Calculated properties

r2SCANh run on NiSi64 (space group R-3m) finished: crystallographic density D_x = 2.39 g cm⁻³, energy above the lowest-energy combination of other phases = 28 meV atom⁻¹
DFT (r2SCAN) run on NiCu2H (space group P4/nmm) finished: crystallographic density D_x = 8.78 g cm⁻³, energy above the lowest-energy combination of other phases = 1 meV atom⁻¹, E_coh per atom = 3.69 eV atom⁻¹, total density of states (TDOS) at E_F = 0.28 per eV per atom
DFT (r2SCAN) run on La4Ni3Au (space group Pmm2) finished: crystallographic density D_x = 8.02 g cm⁻³, energy above the lowest-energy combination of other phases = 22 meV atom⁻¹, E_coh per atom = 4.54 eV atom⁻¹, total density of states (TDOS) at E_F = 0.80 per eV per atom
DFT (r2SCAN) run on Fe2Pt (space group I4/mmm) finished: crystallographic density D_x = 12.83 g cm⁻³, energy above the lowest-energy combination of other phases = 51 meV atom⁻¹, E_coh per atom = 5.20 eV atom⁻¹, total density of states (TDOS) at E_F = 0.86 per eV per atom
r2SCAN+rVV10 run on CsSe2Sm (space group R-3m) finished: crystallographic density D_x = 5.52 g cm⁻³, energy above the lowest-energy combination of other phases = -95 meV atom⁻¹
r2SCAN+rVV10 run on BaO12Sr3Ti4 (space group R3m) finished: crystallographic density D_x = 5.38 g cm⁻³, energy above the lowest-energy combination of other phases = 5 meV atom⁻¹, E_coh per atom = 6.59 eV atom⁻¹
DFT (r2SCAN) run on O3PaTl (space group Pm-3m) finished: crystallographic density D_x = 9.57 g cm⁻³, energy above the lowest-energy combination of other phases = -44 meV atom⁻¹, E_coh per atom = 6.34 eV atom⁻¹
DFT (r2SCAN) run on PTi3 (space group Cmcm) finished: crystallographic density D_x = 4.69 g cm⁻³, energy above the lowest-energy combination of other phases = 30 meV atom⁻¹, E_coh per atom = 5.26 eV atom⁻¹, total density of states (TDOS) at E_F = 0.77 per eV per atom; vs measured: PTi3 (P42/n): density = 4.64 g/cm³ (X-ray)
DFT (r2SCAN) run on AlB3Sc (space group Cmcm) finished: crystallographic density D_x = 3.50 g cm⁻³, energy above the lowest-energy combination of other phases = 30 meV atom⁻¹, E_coh per atom = 5.83 eV atom⁻¹, total density of states (TDOS) at E_F = 0.21 per eV per atom
DFT (r2SCAN) run on CdGaSm (space group P-62m) finished: crystallographic density D_x = 8.04 g cm⁻³, energy above the lowest-energy combination of other phases = -14 meV atom⁻¹, total density of states (TDOS) at E_F = 0.12 per eV per atom
r2SCAN+U run on ZnV2O6 (zinc metavanadate) (space group C2/c) finished: crystallographic density D_x = 3.63 g cm⁻³, energy above the lowest-energy combination of other phases = 1 meV atom⁻¹; vs measured: ZnV2O6 (C2): density = 4.38 g/cm³ (single crystal, X-ray density)
DFT (r2SCAN) run on famatinite-type Cu3SbSe4 finished: crystallographic density D_x = 5.77 g cm⁻³, energy above the lowest-energy combination of other phases = -7 meV atom⁻¹, E_coh per atom = 3.28 eV atom⁻¹, total density of states (TDOS) at E_F = 0.25 per eV per atom; vs measured: density = 5.77 g/cm³
DFT (r2SCAN) run on Al24Ca16Cr3O64Sb (space group I-4) finished: crystallographic density D_x = 2.68 g cm⁻³, energy above the lowest-energy combination of other phases = 49 meV atom⁻¹, E_coh per atom = 5.99 eV atom⁻¹, total density of states (TDOS) at E_F = 0.18 per eV per atom
DFT (r2SCAN) run on NaS5Sc4 (space group R-3m) finished: crystallographic density D_x = 3.25 g cm⁻³, energy above the lowest-energy combination of other phases = 8 meV atom⁻¹, E_coh per atom = 5.27 eV atom⁻¹, total density of states (TDOS) at E_F = 0.39 per eV per atom
DFT (r2SCAN) run on Sr3Nb2O7 (space group I4/mmm) finished: crystallographic density D_x = 5.55 g cm⁻³, energy above the lowest-energy combination of other phases = 12 meV atom⁻¹, E_coh per atom = 6.23 eV atom⁻¹, total density of states (TDOS) at E_F = 0.21 per eV per atom
DFT (r2SCAN) run on KAg2PS4 (space group I-42m) finished: crystallographic density D_x = 3.79 g cm⁻³, energy above the lowest-energy combination of other phases = -19 meV atom⁻¹, E_coh per atom = 3.32 eV atom⁻¹